Formula & Space group & Case & Method & Remark & Result \\
\hline
monoclinic Zr$_2$TiSnTe$_8$ & P2/m, no. 10 & Se$_{Te}$ (next to 1 Sn, 1 Ti and 1 Zr), 1 of 16 replaced & LDA & doubtful: it includes the strain energy of another functional's geometry & substitution energy -0.53 eV \\
monoclinic Pb$_4$SnS$_4$Se(010) slab & Cm, no. 8 & thickness t = 8.4 Å & HSE03 & - & computed band gap 1.65 eV \\
monoclinic KLiZnO$_2$(100) slab & C2/m, no. 12 & thickness t = 9.3 Å & PBEsol+U & - & computed smallest direct gap 1.929 eV \\
monoclinic Zr$_5$Ti$_3$O$_4$ & Cm, no. 8 & - & PBEsol & - & formation energy -1.84 eV/atom \\
rhombohedral BaTl$_2$S$_2$ & R-3m, no. 166 & Cd$_{Tl}$, 1 of 14 replaced & BEEF-vdW & doubtful: it includes the strain energy of another functional's geometry & substitution energy 0.87 eV \\
Ca4Bi4O8ICl3 & Cm & - & optB88-vdW & - & computed band gap 3.34 eV \\
rhombohedral Nb$_2$Mo$_3$(10-11) slab & R-3m, no. 166 & thickness t = 11.2 Å & HSE06 & - & work function 3.30 eV \\
monoclinic CdAlBiTe & Cm, no. 8 & - & SevenNet-l3i5 (machine-learned potential) & - & bulk modulus 36 GPa \\
LaCoGe2Si & Fmm2 & - & MACE-MPA-0 (machine-learned potential) & - & bulk modulus 108 GPa \\
Ca$_3$IrAl$_3$Si$_2$ & - & film with its surfaces parallel to the (10-10) planes, roughly 12 angstroms thick, using the ordered phase's crystallographic axes, outermost calcium atoms replaced by strontium & HSE06 & - & work function 2.45 eV \\
trigonal TiMoSiC$_3$ & P3m1, no. 156 & - & r2SCAN & - & lattice constant a 3.277 Å; lattice constant c 15.61 Å \\
tetragonal Ti$_5$CN$_4$(110) slab & I4/mmm, no. 139 & thickness t = 6.3 Å & r2SCAN+rVV10 & - & work function 3.03 eV \\